r2SCAN+SOC gives liberite (lithium beryllium silicate) a r2SCAN E_g w/ SOC of 6.92 eV. r2SCAN+SOC predicts that LiAcO2 (Cmcm, No. 63) has a r2SCAN E_g w/ SOC of 3.12 eV.